Calculated properties

wurtzite GaN [P63mc], In on Ga's site next to a vacancy of N, charge +2, spin 1/2, about Cs symmetry, nucleus: Ga with 4 N at 1.94 to 1.95 Å, 3.29 Å from the atom with the most spin, mean of 2 alike by PBEsol on HSE06 geometries (remark: rough, as it's sensitive to the k-mesh; the isotropic part lacks core polarization) -> isotropic hf interaction constant a of ⁶⁹Ga 22.4 MHz, dipolar hyperfine coupling T(⁶⁹Ga) (A∥ = A_iso + 2T) 1.87 MHz